vdW-DF-cx run on CsPdO6Br (space group P312, No. 149), biaxial ε∥ = +1.5%, (11-20) plane finished: energy relative to the unstrained cell = 2.119 meV/atom, mean in-plane stress, positive in tension = 1.394 GPa
optB88-vdW run on ZrTiS4 (space group P2/m), -3% biaxial strain in the (100) plane finished: energy relative to the unstrained cell = 21.12 meV/atom, mean in-plane stress, positive in tension = -5.553 GPa
MEAM (force field) run on Co3Ni4 (space group R3, No. 146), +4.5% shear deformation between [1-100] and [0001] finished: energy relative to the unstrained cell = 5.658 meV/atom, shear stress = 3.694 GPa
DFT-PBEsol run on ordered Mg0.2Hg0.8S0.4Se0.6 (space group R3m, No. 160), biaxial ε∥ = -1.5%, (0001) plane finished: energy relative to the unstrained cell = 3.405 meV/atom, mean in-plane stress, positive in tension = -1.317 GPa
DFT-r2SCAN run on ordered Cd0.25Hg0.5Zn0.25Te (space group I-4, No. 82), biaxial ε∥ = +0.8%, (001) plane finished: energy relative to the unstrained cell = 0.531 meV/atom, mean in-plane stress, positive in tension = 0.349 GPa
PET-MAD-S 1.6 (machine-learned potential) run on Nb2TaV2Al (space group C2/m), +4.5% shear strain between [001] and [010] finished: energy relative to the unstrained cell = 6.630 meV/atom, shear stress = 2.815 GPa
PET-MAD-S 1.6 (machine-learned potential) run on SiO2 (space group Cc, No. 9), +4.5% shear deformation between [010] and [001] finished: energy relative to the unstrained cell = 2.702 meV/atom, shear stress = 1.217 GPa
MACE-MPA-0+D3(BJ) (machine-learned potential) run on Li14Mn2O9 (space group P-3, No. 147), biaxial ε∥ = +3%, (0001) plane finished: energy relative to the unstrained cell = 7.171 meV/atom, mean in-plane stress, positive in tension = 3.872 GPa
DFT-r2SCAN run on Nb3CoNi2Si3 (space group P3m1, No. 156), +1% (0001) biaxial strain, out-of-plane dimension fixed finished: energy relative to the unstrained cell = 3.298 meV/atom, mean in-plane stress, positive in tension = 3.823 GPa
PET-OMat-S (machine-learned potential) run on Mn3Co2Pt3Ni4 (space group P2/m, No. 10), +1.12% shear deformation between [100] and [010] finished: energy relative to the unstrained cell = 0.519 meV/atom, shear stress = 1.155 GPa
r²SCAN+D3(BJ) run on GeS2 (space group P42/nmc), +2% uniaxial strain along [001] finished: energy relative to the unstrained cell = 0.659 meV/atom, uniaxial stress, positive in tension = 0.459 GPa
PET-OMAD-S (machine-learned potential) run on CaAl2Te4 (space group I422, No. 97), +3% (110) biaxial strain, out-of-plane dimension fixed finished: energy relative to the unstrained cell = 12.50 meV/atom, mean in-plane stress, positive in tension = 2.034 GPa